First-principles data

* As5Ga4In [Imm2, No. 44], (100) surface, 8.3 Å thick film: PBE+D3(BJ) conduction band minimum below the vacuum level 3.91 eV
* α-cristobalite germanium dioxide, (001) surface, 7.2 Å thick film: GGA-PBEsol conduction band minimum below the vacuum level 6.00 eV